Computed values

Formula & Space group & Case & Theory & Remark & Volume [Å³ per atom] \\
\hline
Si$_{3}$C$_{2}$ & Cm & biaxial ε$_{∥}$ = +0.8%, (001) plane & MEAM (force field) & doubtful: it relaxed to a cell whose proportions differ from the given one's by over 8% & 11.9 \\
BiAlPAs & P$\bar{4}$m2 & - & rMS-RPBEl & - & 27.9 \\